Calculations on a neutral H vacancy (site 2 of 2) in K4H3F (I4/mmm) (32-atom cell, from the pure elements) with DFT-PBEsol yield a formation energy of 1.1 eV.